Calculated properties

Q: What does DFT (LDA) give for a sheet of NiO2 (R-3m) (2 layers)?
A: The electron affinity (EA) is 7.16 eV.

Q: What does GAM give for neutral interstitial N (N_i) in Al5N4P (I-4m2) (50-atom simulation cell, with respect to the elemental phases) (remark: doubtful: it includes the strain energy of another functional's geometry)?
A: The E_form is 0.34 eV.